Calculated properties

formula; system; functional; length of the Co–Cl bond that is cleaved in the reaction [angstrom]; Co-Cl Mayer bond order (bond broken by the reaction); length of the H–O bond that is cleaved in the reaction [angstrom]; H-O Mayer bond order (bond broken by the reaction); Co–O distance (bond formed in the reaction) [angstrom]; Co-O MBO (bond formed on reaction)
prereaction complex for gas-phase formation of Co(OOH)Cl and HCl from CoCl2 and H2O2 by protonolysis; quartet; ωB97X-D3(BJ); 2.17; 0.91; 0.98; 0.93; 2.11; 0.31